Calculated properties

optB86b-vdW gives Cd_{Na} in cubic Laves phase Au2Na (1 in 8) an electronic density of states near the Fermi level (within about 0.4 eV) of 0.262 states/eV per atom. DFT (r2SCAN) predicts that Ge-IV has an electronic density of states near the Fermi level (within about 0.4 eV) of 0.149 states/eV per atom.